Computed values

## Sc2Ga3N5 in Imm2
GGA-PBEsol results
Hill shear modulus: 64.31 GPa
isotropic Young's modulus in the Voigt–Reuss–Hill (VRH) scheme: 170.8 GPa
Poisson's ratio from the Hill-averaged bulk and shear moduli: 0.328
longitudinal sound velocity vl (polycrystalline): 7.146 km s⁻¹
S-wave velocity of the polycrystalline material: 3.615 km s⁻¹

## Ba4PBr5 in Immm
PET-OMat-S (machine-learned potential) results
Hill shear modulus: 9.35 GPa
isotropic Young's modulus in the Voigt–Reuss–Hill (VRH) scheme: 23.70 GPa
highest Gamma-point phonon wavenumber of the calculated cell: 193.6 cm^-1
Poisson's ratio from the Hill-averaged bulk and shear moduli: 0.268
longitudinal sound velocity vl (polycrystalline): 2.735 km s⁻¹
S-wave velocity of the polycrystalline material: 1.539 km s⁻¹

## Cr2InB2 in Cmmm
PET-OMat-S (machine-learned potential) results
Hill shear modulus: 83.76 GPa
isotropic Young's modulus in the Voigt–Reuss–Hill (VRH) scheme: 214.4 GPa
highest Gamma-point phonon wavenumber of the calculated cell: 884.2 cm^-1
Poisson's ratio from the Hill-averaged bulk and shear moduli: 0.280
longitudinal sound velocity vl (polycrystalline): 6.123 km s⁻¹
S-wave velocity of the polycrystalline material: 3.384 km s⁻¹

## CdHg3Se3Te in R3m, no. 160
PET-MAD-S 1.6 (machine-learned potential) results
Hill shear modulus: 11.49 GPa
isotropic Young's modulus in the Voigt–Reuss–Hill (VRH) scheme: 31.72 GPa
elastic stiffness constant C11: 62.37 GPa
elastic stiffness constant C12: 31.80 GPa
elastic stiffness constant C13: 36.12 GPa
elastic stiffness constant C33: 63.45 GPa

## VCrNi8 in P4/m
GGA-PBEsol results
Hill shear modulus: 109.4 GPa
isotropic Young's modulus in the Voigt–Reuss–Hill (VRH) scheme: 285.7 GPa
elastic stiffness constant C11: 365.3 GPa
elastic stiffness constant C12: 166.4 GPa
elastic stiffness constant C13: 203.8 GPa
elastic stiffness constant C33: 332.0 GPa

## HfTiGaC in P-3m1
PET-OMAD-S (machine-learned potential) results
Hill shear modulus: 94.25 GPa
isotropic Young's modulus in the Voigt–Reuss–Hill (VRH) scheme: 229.0 GPa
elastic stiffness constant C11: 268.5 GPa
elastic stiffness constant C12: 76.19 GPa
elastic stiffness constant C13: 72.33 GPa
elastic stiffness constant C33: 230.0 GPa

## Zr4AgAl3 in I4/mmm
PET-OMat-S (machine-learned potential) results
Hill shear modulus: 34.71 GPa
isotropic Young's modulus in the Voigt–Reuss–Hill (VRH) scheme: 93.15 GPa
elastic stiffness constant C11: 131.2 GPa
elastic stiffness constant C12: 70.12 GPa
elastic stiffness constant C13: 89.82 GPa
elastic stiffness constant C33: 123.0 GPa

## Cs2LiAlH6 in P-3m1, no. 164
PET-MAD-S 1.6 (machine-learned potential) results
Hill shear modulus: 11.48 GPa
isotropic Young's modulus in the Voigt–Reuss–Hill (VRH) scheme: 28.22 GPa
elastic stiffness constant C11: 34.54 GPa
elastic stiffness constant C12: 13.54 GPa
elastic stiffness constant C13: -0.03 GPa
elastic stiffness constant C33: 61.03 GPa

## Al2B2P3Sb in R3m, no. 160
PET-OMAD-S (machine-learned potential) results
Hill shear modulus: 54.01 GPa
isotropic Young's modulus in the Voigt–Reuss–Hill (VRH) scheme: 136.6 GPa
elastic stiffness constant C11: 170.3 GPa
elastic stiffness constant C12: 56.90 GPa
elastic stiffness constant C13: 48.25 GPa
elastic stiffness constant C33: 229.2 GPa

## Ti6Al3CN2 in Cm, no. 8
MACE-MPA-0 (machine-learned potential) results
Hill shear modulus: 98.22 GPa
isotropic Young's modulus in the Voigt–Reuss–Hill (VRH) scheme: 241.5 GPa
highest Gamma-point phonon wavenumber of the calculated cell: 614.3 cm^-1
mixing energy relative to Ti2AlN and Ti2AlC in the R3m structure: -4.050 meV/atom
Poisson's ratio from the Hill-averaged bulk and shear moduli: 0.229
longitudinal sound velocity vl (polycrystalline): 8.135 km s⁻¹

## YNi2Ga2C in P4/mmm, no. 123
MACE-MPA-0 (machine-learned potential) results
Hill shear modulus: 55.78 GPa
isotropic Young's modulus in the Voigt–Reuss–Hill (VRH) scheme: 143.7 GPa
elastic stiffness constant C11: 189.5 GPa
elastic stiffness constant C12: 71.09 GPa
elastic stiffness constant C13: 75.85 GPa
elastic stiffness constant C33: 194.9 GPa

## MgHgS2 in Cm, no. 8
MACE-MPA-0 (machine-learned potential) results
Hill shear modulus: 17.07 GPa
isotropic Young's modulus in the Voigt–Reuss–Hill (VRH) scheme: 46.12 GPa
Poisson's ratio from the Hill-averaged bulk and shear moduli: 0.351
longitudinal sound velocity vl (polycrystalline): 3.947 km s⁻¹
S-wave velocity of the polycrystalline material: 1.890 km s⁻¹
Debye temperature derived from elastic moduli: 216.1 K

## Ca4BiTe2Br in I4/mmm, no. 139
MACE-MPA-0 (machine-learned potential) results
Hill shear modulus: 19.86 GPa
isotropic Young's modulus in the Voigt–Reuss–Hill (VRH) scheme: 48.54 GPa
elastic stiffness constant C11: 75.28 GPa
elastic stiffness constant C12: 12.06 GPa
elastic stiffness constant C13: 12.25 GPa
elastic stiffness constant C33: 45.18 GPa

## Ag10CoNi in I4/mmm, no. 139
PET-OMat-S (machine-learned potential) results
Hill shear modulus: 27.70 GPa
isotropic Young's modulus in the Voigt–Reuss–Hill (VRH) scheme: 75.76 GPa
elastic stiffness constant C11: 119.6 GPa
elastic stiffness constant C12: 83.25 GPa
elastic stiffness constant C13: 86.13 GPa
elastic stiffness constant C33: 109.5 GPa

## InGaNAs in Pmc21, no. 26
PET-OMat-S (machine-learned potential) results
Hill shear modulus: 36.28 GPa
isotropic Young's modulus in the Voigt–Reuss–Hill (VRH) scheme: 94.88 GPa
Poisson's ratio from the Hill-averaged bulk and shear moduli: 0.307
empirical Vickers hardness estimate: 5.478 GPa
longitudinal sound velocity vl (polycrystalline): 4.722 km s⁻¹
S-wave velocity of the polycrystalline material: 2.489 km s⁻¹

## HfTiGa2Sb2 in Imma, no. 74
PET-OMat-S (machine-learned potential) results
Hill shear modulus: 35.06 GPa
isotropic Young's modulus in the Voigt–Reuss–Hill (VRH) scheme: 92.10 GPa
highest Gamma-point phonon wavenumber of the calculated cell: 221.4 cm^-1
mixing energy relative to TiGaSb and HfGaSb in the P4/nmm structure: 15.42 meV/atom
Poisson's ratio from the Hill-averaged bulk and shear moduli: 0.313
longitudinal sound velocity vl (polycrystalline): 3.974 km s⁻¹

## hcp Fe
r²SCAN results
remark: doubtful: two programs disagree under PBEsol
Hill shear modulus: 198.0 GPa
isotropic Young's modulus in the Voigt–Reuss–Hill (VRH) scheme: 492.6 GPa
elastic stiffness constant C11: 588.1 GPa
elastic stiffness constant C33: 659.4 GPa
Poisson's ratio from the Hill-averaged bulk and shear moduli: 0.244
longitudinal sound velocity vl (polycrystalline): 7.889 km s⁻¹
lab value: Fe (Im-3m): shear modulus 83 GPa (298 K), Young's modulus 210 GPa (welded), Poisson's ratio 0.29 (Armco iron), longitudinal speed of sound 5900 m/s (298 K)

## ScTi2B6 in P6/mmm, no. 191
PET-OMat-S (machine-learned potential) results
Hill shear modulus: 231.8 GPa
isotropic Young's modulus in the Voigt–Reuss–Hill (VRH) scheme: 513.9 GPa
elastic stiffness constant C11: 581.0 GPa
elastic stiffness constant C12: 46.87 GPa
elastic stiffness constant C13: 88.26 GPa
elastic stiffness constant C33: 382.9 GPa

## MgPd4Zn2Ga in P4/mmm, no. 123
MACE-MPA-0 (machine-learned potential) results
Hill shear modulus: 33.56 GPa
isotropic Young's modulus in the Voigt–Reuss–Hill (VRH) scheme: 91.44 GPa
elastic stiffness constant C11: 165.7 GPa
elastic stiffness constant C12: 70.40 GPa
elastic stiffness constant C13: 105.3 GPa
elastic stiffness constant C33: 111.6 GPa

## Fe2GeS4 in I-42m, no. 121
r²SCAN results
Hill shear modulus: 22.66 GPa
isotropic Young's modulus in the Voigt–Reuss–Hill (VRH) scheme: 57.75 GPa
max. atomic spin moment ms: 3.233 μ_B
Poisson's ratio from the Hill-averaged bulk and shear moduli: 0.274
longitudinal sound velocity vl (polycrystalline): 4.525 km s⁻¹
lab value: Fe2GeS4 (phase not stated): ordered moment 3.6 μB (for Fe, 4.2 K, Fe II site)

## Cs2SiCl5Br in I4mm, no. 107
PET-OMat-S+D3(BJ) (machine-learned potential) results
Hill shear modulus: 6.16 GPa
isotropic Young's modulus in the Voigt–Reuss–Hill (VRH) scheme: 15.88 GPa
elastic stiffness constant C11: 21.92 GPa
elastic stiffness constant C12: 7.10 GPa
elastic stiffness constant C13: 9.50 GPa
elastic stiffness constant C33: 17.01 GPa

## CsSrTlCl6 in P312, no. 149
GGA-PBEsol results
Hill shear modulus: 4.03 GPa
isotropic Young's modulus in the Voigt–Reuss–Hill (VRH) scheme: 10.87 GPa
elastic stiffness constant C11: 22.34 GPa
elastic stiffness constant C12: 14.43 GPa
elastic stiffness constant C13: 8.85 GPa

## AgInGa4TeS3Se4 in Cm, no. 8
SevenNet-0 (machine-learned potential) results
Hill shear modulus: 13.32 GPa
isotropic Young's modulus in the Voigt–Reuss–Hill (VRH) scheme: 34.89 GPa
highest Gamma-point phonon wavenumber of the calculated cell: 269.6 cm^-1
mixing energy relative to AgInGa4S4Se4 and AgInGa4Te4Se4 in the P-42m structure: -0.823 meV/atom
Poisson's ratio from the Hill-averaged bulk and shear moduli: 0.310
longitudinal sound velocity vl (polycrystalline): 3.189 km s⁻¹

## In4AlN5 in Imm2
GGA-PBEsol results
Hill shear modulus: 61.89 GPa
isotropic Young's modulus in the Voigt–Reuss–Hill (VRH) scheme: 162.6 GPa
highest Gamma-point phonon wavenumber of the calculated cell: 664.3 cm^-1
Poisson's ratio from the Hill-averaged bulk and shear moduli: 0.314
empirical Vickers hardness estimate: 9.345 GPa
longitudinal sound velocity vl (polycrystalline): 5.954 km s⁻¹